First-principles data

MgO₂Zn (space group No. 160), neutral point defect V_O (next to 3 Mg and 1 Zn), 28-atom cell, from the pure elements
functional: DFT-r2SCAN
formation energy: 5.78 eV

Al₂PSb (space group No. 115), neutral point defect V_Sb, 32-atom cell, from the pure elements
functional: rSCAN
remark: doubtful: it includes the strain energy of another functional's geometry
formation energy: 3.17 eV

PbGeO₃ (lead metagermanate) (space group No. 161), neutral point defect Ge_Pb, 30-atom cell, from the pure elements
functional: DFT-PBEsol
formation energy: 0.95 eV

Sc2GaAlO6 (space group R3), neutral O vacancy (site 2 of 2), 40-atom cell, from the pure elements
functional: MACE-MPA-0 (machine-learned potential)
formation energy: 5.84 eV

AlB2P3 (space group P3m1), neutral B-on-P antisite (next to 4 B), 24-atom cell, from the pure elements
functional: PET-OMat-S+D3(BJ) (machine-learned potential)
formation energy: 2.69 eV

As₂Ga₂InSb (space group No. 156), neutral point defect Ga_In, 24-atom cell, from the pure elements
functional: DFT-PBE
remark: doubtful: it includes the strain energy of another functional's geometry
formation energy: -0.57 eV

Pt10In2AsP (space group Pmmm), neutral As-on-In antisite, 28-atom cell, from the pure elements
functional: DFT (LDA)
formation energy: 1.92 eV

Sb2Se2Te, neutral Se vacancy (6-fold site) in a sheet, under -1.5% of biaxial strain in its plane, 35-atom cell, from the pure elements
functional: WC
remark: doubtful: it includes the strain energy of another functional's geometry
formation energy: 2.17 eV

GeSnO4 (space group P21/c), neutral Ge vacancy, 36-atom cell, from the pure elements
functional: MACE-MPA-0 (machine-learned potential)
formation energy: 10.79 eV

GeSb₂SeTe₃, neutral point defect V_Se in a sheet, 28-atom cell, from the pure elements
functional: DFT-PBEsol
remark: doubtful: it includes the strain energy of another functional's geometry
formation energy: 1.76 eV

GeN₈Si₅ (space group No. 82), neutral point defect V_Si (site 1 of 2), 28-atom cell, from the pure elements
functional: DFT (LDA)
remark: doubtful: it includes the strain energy of another functional's geometry
formation energy: 11.30 eV

Ba2LaCu2TlO7 (space group Pmm2), neutral O vacancy (site 1 of 4), 26-atom cell, from the pure elements
functional: DFT-PBEsol
formation energy: 2.87 eV